{"formula": "a-SiCN:H with 39 at.% H (modeled as Si36N22C28H54)", "case": "one NO molecule, at rest in the lowest-energy site of one cell, centered 2.64 Å from the nearest atom of the pristine glass, shortest contact N–H 2.39 Å", "xc": "r2SCAN+rVV10", "remark": "the glass is a bond-switching model; the search can miss sites where the gas takes an electron or reacts", "highest harmonic normal-mode frequency of the gas species with the glass network fixed [cm⁻¹]": 1950, "rigid-host harmonic frequency ω of guest mode 2 (in descending order of frequency) [cm⁻¹]": 140, "3rd highest harmonic vibrational wavenumber of the guest in the rigid glass [cm⁻¹]": 80, "harmonic vibrational frequency of the guest's 4th highest mode with the glass atoms frozen [cm⁻¹]": 70, "harmonic vibrational frequency of the guest's 5th highest mode with the glass atoms frozen [cm⁻¹]": 40, "harmonic vibrational frequency of the guest's 6th highest mode with the glass atoms frozen [cm⁻¹]": 30}
{"formula": "tetragonal (P42/nmc) HfO2 co-doped with 3.12 at.% Ba and 6.25 at.% Nb (cation basis)", "case": "no applied stress, one SQS realization with cell contents Hf29Nb2BaO64", "xc": "r2SCAN+rVV10", "remark": "the tetragonal cell is distorted, and is tetragonal only on average", "mean net Bader charge of Nb [e]": 2.87, "mean net Bader charge of Hf [e]": 2.74, "mean net Bader charge of Ba [e]": 1.53, "mean net Bader charge of O [e]": -1.35}
{"formula": "gas-phase dissociative ionization e⁻ + GaMe(OtBu) → Ga(OtBu) + CH3⁺ + 2 e⁻", "xc": "PBE0-D3(BJ)//ωB97X-D3(BJ)", "remark": "not checked against measurements", "thermochemical reaction threshold ΔE(0 K) [eV]": 10.94}
{"formula": "In2O3 with an amorphous structure", "case": "O atom (of a hydroxyl; neighbours In at 2.18 Å (which has 6 O), In at 2.18 Å (5 O), In at 2.57 Å (6 O); H at 0.970 Å; 0.97 Å from the defect) at interstitial H (charge +1; as a hydroxyl; nearest metals In at 2.6 Å, In at 2.6 Å, In at 2.8 Å, In at 2.8 Å and In at 3.5 Å), spectrum broadened by 1 eV, photon energies calibrated using the experimental ZnO peak", "xc": "r2SCAN with a full core hole", "remark": "not checked against measurements; a learned potential made the glass", "absolute height of the 1st of 2 peaks in the oxygen K-edge absorption spectrum [Mb]": 1.67, "X-ray absorption cross-section σ at the 2nd of 2 O K-edge peaks [Mb]": 0.70}
{"formula": "a-InGaZnO4 (cooling rate 3 K/ps)", "case": "O atom (bonded to 1 In, 2 Ga and 1 Zn; to 1 In, 1 Ga and 1 Zn without the defect; 3.46 Å from the defect) at an O vacancy (charge +2; the missing O was bonded to 1 In, 1 Ga and 2 Zn; nearest metals Zn at 1.8 Å, Zn at 1.8 Å, Ga at 2.7 Å, In at 3.0 Å and Zn at 3.0 Å)", "xc": "LAK on r2SCAN geometries", "remark": "such values missed their lab check; a learned potential made the glass; includes a lasting rearrangement of the glass", "¹⁷O C_Q [MHz]": -1.82}
{"formula": "the reactant complex of the gas-phase oxidative addition RhCl3 + HI → RhHCl3I", "case": "singlet", "xc": "ωB97X-D3(BJ)", "net charge of the first reactant fragment from Hirshfeld population analysis [e]": -0.25}
{"formula": "the reaction N2H4* + Cl* → NH2NH* + HCl* on Hf/N-terminated HfN(100)", "xc": "optB88-vdW//rev-vdW-DF2", "remark": "the same calculation in rev-vdW-DF2 missed its lab check; the program warned about an electronic state; freeing the products takes more than this barrier; probably too high; only an estimate, as no saddle converged; a reactant or product has no intact minimum", "activation barrier with respect to the separately adsorbed reactants [eV]": 1.72}
{"formula": "neutral Se atom interacting with a neutral Os atom in vacuum", "case": "zero of energy at infinitely separated atoms, lowest electronic state obtained", "xc": "scalar-relativistic LDA", "remark": "not checked against measurements; lacks spin-orbit coupling, which matters here", "interatomic potential energy U(r) at r = 1.1 Å [eV]": 122.4, "interatomic potential energy U(r) at r = 1.2 Å [eV]": 74.31, "interatomic potential energy U(r) at r = 1.3 Å [eV]": 44.10, "interatomic potential energy U(r) at r = 1.4 Å [eV]": 24.97, "interatomic potential energy U(r) at r = 1.5 Å [eV]": 12.81, "interatomic potential energy U(r) at r = 1.6 Å [eV]": 5.148}
{"formula": "substitution of NH3 for H2O in aqueous [Pd(NH3)3(H2O)]²⁺ to form [Pd(NH3)4]²⁺", "xc": "r2SCAN-D4/SMD//B3LYP-D4 with 12 explicit outer waters", "remark": "the same calculation in ωB97M-V/SMD missed its lab check; the method's mean absolute error on like measurements is 1.9 log units; a structure keeps a stray imaginary mode", "base-10 logarithm of the binding constant K at 25 °C": 5.4}
{"formula": "amorphous mixed oxide of indium, gallium and zinc in the atomic proportions 1:4:1", "case": "In atom (neighbours O at 2.14, 2.15, 2.16, 2.22 and 2.23 Å; nearest metal Ga at 3.00 Å; 4.3 Å from the defect) at an O vacancy (charge +1; the missing O was bonded to 1 In and 2 Ga; nearest metals In at 1.2 Å, Ga at 2.6 Å, Ga at 3.1 Å, Ga at 3.3 Å and Zn at 3.4 Å)", "xc": "LAK on r2SCAN geometries", "remark": "a learned potential made the glass; this form is never the stable one in HSE06", "N_s↑ − N_s↓ in the atom's PAW sphere [electrons]": 0.002, "p component of the local spin magnetization in the PAW sphere [electrons]": 0.000, "d component of the site-projected spin magnetisation (PAW sphere) [electrons]": 0.001}
{"formula": "gaseous TaF3", "case": "p = 10 Pa, p(N2) = 100 Pa", "xc": "unimolecular rate theory on ωB97M-V//PBE0-D3(BJ)", "remark": "this method missed its lab check on main-group rates; the fastest channel needs a change of spin, so may be far slower; a ground state's spin is unsure", "log10(k_max / s⁻¹) for total one-step unimolecular decomposition at 100 °C, with k_max an upper bound": -73.7, "log10(k_max / s⁻¹) for total one-step unimolecular decomposition at 200 °C, with k_max an upper bound": -55.3, "log10(k_max / s⁻¹) for total one-step unimolecular decomposition at 300 °C, with k_max an upper bound": -43.4, "log10(k_max / s⁻¹) for total one-step unimolecular decomposition at 400 °C, with k_max an upper bound": -35.0}
{"formula": "Ba-doped SrTiO3 perovskite (3 Ba replacing Sr per 4 f.u.)", "case": "lowest arrangement found, (001) film at 0% biaxial strain, space group Pm, pseudocubic axes a ≤ b, single domain at 0 K and fixed strain", "xc": "DFT-LDA", "remark": "the same calculation in r2SCAN+rVV10 missed its lab check; functionals disagree over twofold along one direction; for one orientation of the dopants; the cell is polar, so this may be a frozen ferroelectric's response; omits the quantum motion that keeps real SrTiO3 non-polar", "isotropic average of the static dielectric tensor": 146, "static relative permittivity along the film normal": 160, "static relative permittivity along the a axis": 140, "static dielectric constant along b": 140, "static permittivity ε_c": 160}
{"formula": "amorphous In-Zn oxide (In:Zn = 1:2)", "case": "O atom (bonded to 1 In and 3 Zn; 3.63 Å from the defect) at an O vacancy (charge +2; the missing O was bonded to 2 In and 2 Zn; nearest metals In at 2.2 Å, Zn at 2.3 Å, Zn at 2.4 Å, In at 2.6 Å and Zn at 3.4 Å)", "xc": "r2SCAN meta-GGA", "remark": "such values missed their lab check; a learned potential made the glass; includes a lasting rearrangement of the glass", "¹⁷O C_Q [MHz]": 2.83, "η (EFG)": 0.18}
{"formula": "Ir", "sg": "Fm-3m", "case": "interstitial I, under 1 bar each of HI and H2, if no compound forms", "xc": "PBEsol on rescaled r2SCAN geometries", "remark": "not checked against measurements; the small cell strains the interstitial, raising its energy", "log10 of the equilibrium concentration of dissolved I in atoms per host atom at 100 °C": -178.5, "log10 of the equilibrium concentration of dissolved I in atoms per host atom at 400 °C": -101.7, "log10 of the equilibrium concentration of dissolved I in atoms per host atom at 800 °C": -66.0}
{"formula": "N/ScSi(010) (adatom layer, Sc/Si-terminated surface, c < a < b)", "case": "simulation cell of 1.16 nm² in the surface plane", "xc": "rev-vdW-DF2", "remark": "not checked against measurements; the surface itself rearranges", "integral formation energy per adsorbate at 14.6 nm⁻², referred to gaseous N2 [eV]": -1.42, "integral formation energy per adsorbate at 15.5 nm⁻², referred to gaseous N2 [eV]": -1.39}
{"formula": "rutile-phase TiO2 with 1 substitutional Ge on the Ti sublattice per 8-formula-unit supercell", "case": "single-domain pseudomorphic (101) film on MoO2, P1 symmetry, referred to the ideal rutile axes, at constant strain and 0 K", "xc": "DFT-LDA", "remark": "the same calculation in r2SCAN+rVV10 missed its lab check; the cell is polar, so this may be a frozen ferroelectric's response; r2SCAN+rVV10 missed a lab check of how strain shifts anatase's soft mode; undoped rutile TiO2 comes out much too soft", "out-of-plane induced polarization at 1 MV/cm (softer sense) [μC cm⁻²]": 9.81, "volumetric energy storage density (ESD) at 1 MV/cm across the film thickness in the softer bias polarity [J/cm³]": 4.98}